{"compound": "H-terminated GaN(0001)", "system": "neutral Ca atom on Ga's site, H on three top atoms in four, 1.05 nm² cell", "method": "rev-vdW-DF2//r2SCAN+rVV10", "remark": "r2SCAN+rVV10 missed its lab check; includes a rearrangement of the surface; may include the trapping of the dopant's carrier; the polar slab has an unscreened field", "segregation energy to a threefold site of the outermost atomic layer from the fifth (negative values favor segregation) [eV]": -1.68, "E_seg (atomic layer 5 → 3, negative if favorable) [eV]": 0.05}
{"compound": "H-terminated GaN(000-1)", "system": "neutral S atom on N's site, H on three top atoms in four, 1.05 nm² cell", "method": "rev-vdW-DF2//r2SCAN+rVV10", "remark": "r2SCAN+rVV10 missed its lab check; its electronic state is in doubt; the polar slab has an unscreened field", "segregation energy to a threefold site of the outermost atomic layer from the fifth (negative values favor segregation) [eV]": -1.66, "E_seg (atomic layer 5 → 3, negative if favorable) [eV]": -0.24}